Simulation summary

compound & symmetry & case & functional & calculated smallest direct gap [eV] & hole mass (harmonic mean over directions) [m_e] \\
\hline
beta-Zn₂V₂O₇ & C2/m & -1.5% (001) biaxial strain & HSE06 & 4.116 & 1.978 \\